DFT results

We ran r²SCAN on FeCoAs4 (space group P2/m) (remark: doubtful: the average over energy may be far from the value at the Fermi level itself, and can even change the other way) and found that its density of states within about 0.4 eV of the Fermi level is 0.204 states/eV per atom. When the (110) surface of Zr3AuC (space group Cmcm) (12.9 Å film) is calculated with r²SCAN+SOC, the density of states within about 0.2 eV of the Fermi level is 0.620 states/eV per atom. We ran r²SCAN on the neutral point defect V<sub>Sn</sub> (4-fold site) in Ba<sub>2</sub>Pd<sub>4</sub>AuSn<sub>3</sub> (space group No. 115) (40-atom cell) and found that its mean outward shift of the defect site's first shell of neighbours is 0.210 Å and its largest shift of a host atom is 0.214 Å. When a neutral Ag interstitial in CsAg3F6 (space group P1) (30-atom cell, from the pure elements) is calculated with PBEsol (remark: doubtful), the defect formation energy is 0.35 eV. When a (010) slab of Al<sub>2</sub>Si<sub>2</sub>O<sub>7</sub> (space group No. 14) (9.3 Å film) is calculated with HSE06, the surface energy is 1.12 J/m². We ran HSE06 on a film with its surfaces parallel to the (100) planes of ZrTiAs (about 8 Å thick) and found that its work function is 3.73 eV. We ran r²SCAN+rVV10 on a (100) slab of BaCoO<sub>3</sub> (space group No. 63) (11.4 Å film) and found that its surface energy is 0.81 J/m². We ran r²SCAN on the neutral point defect V<sub>P</sub> (site 2 of 2) in Al<sub>4</sub>NP<sub>2</sub>As (space group No. 25) (32-atom cell) and found that its mean outward shift of the defect site's first shell of neighbours is -0.160 Å and its largest shift of a host atom is 0.344 Å. When the point defect Ti<sub>Cu</sub> in chalcopyrite CuBS<sub>2</sub> (1 in 10) is calculated with TASK, the net spin moment of the cell is 3.001 μB and the largest spin moment on one atom is 1.795 μB. When the neutral point defect V<sub>Ag</sub> (site 2 of 2) in AgH<sub>2</sub>SO<sub>5</sub> (space group No. 2) (36-atom cell) is calculated with PBE0 (remark: doubtful: the cells may be in different spin or electronic states, so their differences needn't come from the stated change), the calculated widest gap near the Fermi level is 4.277 eV. We ran r²SCAN on a (110) slab of BeZnTe<sub>2</sub> (space group No. 122) (10.3 Å film) and found that its electron affinity is 3.32 eV. When the point defect Li<sub>Mg</sub> (site 3 of 5) in Mg<sub>15</sub>Sc (space group No. 187) (1 in 45) is calculated with LDA (remark: doubtful: it includes the strain energy of another functional's geometry), the substitution energy is 0.03 eV. When a film with its surfaces parallel to the (101) planes of Ru<sub>2</sub>PtAl<sub>3</sub> (about 11 Å thick ({310} on the underlying cubic axes)) is calculated with HSE06, the density of states within about 0.2 eV of the Fermi level is 0.257 states/eV per atom. When a (110) slab of MgHN (space group No. 40) (3.5 Å film) is calculated with r²SCAN, the surface energy is 0.99 J/m². When the neutral Ga_Al defect (site 2 of 4) in Al4 As6 Ga1 In1 (space group No. 6) (24-atom supercell) is calculated with DD-PBE0, the calculated widest gap near the Fermi level is 1.535 eV and the calculated gap between filled and empty levels is 1.535 eV. We ran r²SCAN on the (10-10) surface of PtNi2Al3 (space group P-3m1) (10.8 Å film) and found that its work function is 4.63 eV. When Sc6Si2GeBr6 (space group C2/m) is calculated with r²SCAN+D3(BJ), the density of states within about 0.4 eV of the Fermi level is 0.177 states/eV per atom and the energy of mixing from Sc2GeBr2 and Sc2SiBr2 in the R-3m structure is 0.121 meV/atom. We ran PET-OMAD-S (machine-learned potential) on ScLuS3 (space group Pnma) and found that its elastic Debye temperature is 305.1 K. We ran HSE06 on Hg substituting for Ga in GaAl2P2Sb (space group I-4m2) (1 in 5) and found that its calculated widest gap near the Fermi level is 1.596 eV and its calculated gap between filled and empty levels is 0.000 eV. We ran PBEsol on zircon-type PrCrO<sub>4</sub> and found that its energy of formation is -2.64 eV per atom. When the neutral point defect V<sub>S</sub> (site 2 of 4) in MnS<sub>2</sub> (space group No. 6) (24-atom cell) is calculated with LDA, the density of states within about 0.4 eV of the Fermi level is 0.404 states/eV per atom and the spin polarisation near the Fermi level is -1.29 %. When a (001) slab of MoGaO<sub>3</sub> (space group No. 15) (7.8 Å film) is calculated with r²SCAN (remark: not the ground state; doubtful), the ionization potential is 4.04 eV. We ran PBEsol on a (100) slab of TaVO<sub>5</sub> (space group No. 85) (3.4 Å film) (remark: doubtful: the cell's symmetry or starting geometry may have kept it from a lower structure) and found that its surface energy is 1.60 J/m². We ran LDA on the point defect Ge<sub>O</sub> in B1 CaO (1 in 27) (remark: doubtful: it includes the strain energy of another functional's geometry) and found that its substitution energy is 10.82 eV. We ran mBEEF on the (001) surface of MgScNi (space group Cmcm) (5.7 Å film) and found that its density of states within about 0.2 eV of the Fermi level is 0.752 states/eV per atom. When the point defect Nb<sub>Ti</sub> (next to 3 Se and 3 Te) in Ti<sub>2</sub>Pd<sub>3</sub>Te<sub>8</sub>Se<sub>2</sub> (space group No. 156) (1 in 6) is calculated with HSE06+D3(BJ), the density of states within about 0.4 eV of the Fermi level is 0.432 states/eV per atom. When a film with its surfaces parallel to the (10-10) planes of Sc<sub>2</sub>FeCo<sub>3</sub> (about 8 Å thick (on the ordered crystal's own axes), with Zr for the outermost Sc) is calculated with AM05, the net moment is 0.65 μB per atom. When ordered Al<sub>0.5</sub>In<sub>0.5</sub>VO<sub>4</sub> (space group No. 12) is calculated with GAM, the energy of formation is -1.97 eV per atom. We ran PET-OMAD-S+D3(BJ) (machine-learned potential) on SrZrPdTe<sub>3</sub> (space group No. 11) (remark: without LO-TO splitting) and found that its top optical phonon is 234 cm⁻¹. We ran r²SCAN+rVV10 on the point defect Sn<sub>In</sub> (site 2 of 2) in ScIn<sub>2</sub>CrO<sub>6</sub> (space group No. 146) (1 in 8) and found that its net spin moment of the cell is 12.93 μB and its largest spin moment on one atom is 2.586 μB. We ran PET-OMat-S (machine-learned potential) on Pt<sub>2</sub>Co<sub>3</sub>Ru<sub>3</sub>Al<sub>8</sub> (space group No. 139) and found that its transverse speed of sound in a polycrystal is 3.310 km/s and its elastic Debye temperature is 466.0 K. We ran MACE-MPA-0 (machine-learned potential) on Ni substituting for Si in Hf5Si3 (space group P63/mcm) (1 in 12) and found that its substitution energy is 1.47 eV.